transition-state theory on rev-vdW-DF2//r²SCAN+rVV10 gives the reaction O-H* + Mo(C6H6)2 → O-Mo(C6H6)(C6H6·H)* on OH-terminated amorphous SiO₂ (4.1 OH nm⁻²) (1.45 nm² surface unit cell, gas-phase pressure of 10 Pa) (remark: this method missed its lab check on sticking probabilities; a lower path may exist; a structure isn't fully relaxed; one patch of a glass that a learned potential made; the slab has a lower form) a log10 of forward reaction events per site per second at 250 °C, disregarding the reverse reaction of -0.3.

transition-state theory on optB88-vdW//r²SCAN+rVV10 predicts that the reaction HfCl4 → HfCl3* + Cl* at a full inhibitor layer of ethanethiol (bound by EtSH → C2H5S* + ½ H2; 6.1 per nm²) on bare W(110) (1.48 nm² cell, gas at 10 Pa) (remark: not checked against measurements; an unconfirmed saddle; other bonds change too; the inhibitors move aside, over an unknown barrier; with estimated vibrations) has a log10 of forward reaction events per site per second at 250 °C, disregarding the reverse reaction of 3.9.

transition-state theory on rev-vdW-DF2//r²SCAN+rVV10 predicts that the reaction CF3COOH → C2O2F3* + H* on amorphous Al2O3 with 7.2 OH per nm² (1.11 nm² cell, gas at 10 Pa) (remark: this method missed its lab check on sticking probabilities; no saddle was found; one patch of a glass that a learned potential made; the slab has a lower form) has a log10 of forward reaction events per site per second at 250 °C, disregarding the reverse reaction of 4.3.

transition-state theory on optB88-vdW//r²SCAN+rVV10 gives the reaction MoO2Cl2 → MoO2Cl* + Cl* on amorphous InGaZnO4 with 6.9 OH per nm² (1.16 nm² cell, gas at 10 Pa) (remark: r2SCAN+rVV10 missed its lab check on sticking probabilities; no saddle was found; one patch of a glass that a learned potential made; the adsorbed molecule has a nearly broken bond; the slab has a lower form) a log10 of forward reaction events per site per second at 250 °C, disregarding the reverse reaction of 4.2.

transition-state theory on rev-vdW-DF2//r²SCAN+rVV10 predicts that the reaction MoO2Cl2 → MoO2Cl* + Cl* at a full inhibitor layer of benzotriazole (bound by benzotriazole → C6H5N3*; 2.0 per nm²) on clean Mo(110) (1.54 nm² surface unit cell, gas-phase pressure of 10 Pa) (remark: not checked against measurements; the inhibitors move aside, over an unknown barrier; with estimated vibrations) has a log10 of forward reaction events per site per second at 400 °C, disregarding the reverse reaction of 4.2.

transition-state theory on rev-vdW-DF2//r²SCAN+rVV10 gives the reaction HfI4 → HfI3* + I* on bare cubic TaN(100), distorted (1.54 nm² surface unit cell, gas-phase pressure of 10 Pa) (remark: this method missed its lab check on sticking probabilities; a structure isn't fully relaxed; its electronic state is in doubt; the ideal slab's distortion is peculiar to this cell) a log10 of forward reaction events per site per second at 250 °C, disregarding the reverse reaction of 3.9.

transition-state theory on r²SCAN+rVV10 predicts that the reaction pyridine → C5H5N(H)* (in which the surface's O-H bond parts, with what it took from the surface in brackets) on a-WO₃ with 4.1 OH/nm² (W native oxide model) (1.46 nm² surface unit cell, gas-phase pressure of 10 Pa) (remark: this method missed its lab check on sticking probabilities; no saddle was found; one patch of a glass that a learned potential made) has a log10 of forward reaction events per site per second at 250 °C, disregarding the reverse reaction of 4.4.

transition-state theory on rev-vdW-DF2//r²SCAN+rVV10 gives the reaction [C4H3S]* + MoO2Cl2 → Cl* + [C4H3S]MoO2Cl* at a full inhibitor layer of thiophene (bound by thiophene → C4H3S* + ½ H2; 3.9 per nm²) on bare TiN(100) (1.78 nm² cell, gas at 10 Pa) (remark: not checked against measurements; its electronic state is in doubt; with estimated vibrations) a log10 of forward reaction events per site per second at 400 °C, disregarding the reverse reaction of 4.2.

transition-state theory on optB88-vdW//r²SCAN+rVV10 predicts that the reaction Ru(tmm)(CO)3 → Ru(tmm)(CO)2* + CO* (Ru(tmm)(CO)3 = tricarbonyl(trimethylenemethane)ruthenium) at a full inhibitor layer of 3-hexyne (bound by hexyne → C6H9* + H*; 2.6 per nm²), less one molecule per cell, on bare C54-TiSi2(001) (1.57 nm² cell, gas at 10 Pa) (remark: not checked against measurements; the slab has a lower form; with estimated vibrations) has a log10 of forward reaction events per site per second at 250 °C, disregarding the reverse reaction of 4.2.

transition-state theory on optB88-vdW//r²SCAN+rVV10 gives the reaction [C5H7O2]* + MoCl5 → Cl* + [C5H7O2]MoCl4* at a full inhibitor layer of acetylacetone (enol) (bound by Hacac + OH* → C5H7O2* + H2O; 2.8 per nm²), less one molecule per cell, on wurtzite CoO(0001) with 5.7 bridging OH per nm² (a model of cobalt's native oxide) (1.40 nm² cell, gas at 10 Pa) (remark: not checked against measurements; its electronic state is in doubt; this method nearly closes the oxide's gap; with estimated vibrations) a log10 of forward reaction events per site per second at 400 °C, disregarding the reverse reaction of 4.0.